Computed values

compound  case  theory  remark  diffusion barrier for 10 Å of travel starting at the global-minimum site [eV]
an extra Co atom in amorphous Na2Si2O5  charge +2, mean over cells  DFT (r2SCAN)  not checked against measurements; a learned potential made the glass; a lower path may be missing  2.08